VCoCsF6 (P-1, no. 2); HSE06; maximum absolute site-projected moment within Co spheres 2.64 Bohr magnetons; maximum absolute site-projected moment within V spheres 1.53 Bohr magnetons
VCrMg30O32 (P4/mmm, no. 123); HSE06; maximum absolute site-projected moment within Cr spheres 3.12 Bohr magnetons; maximum absolute site-projected moment within V spheres 2.23 Bohr magnetons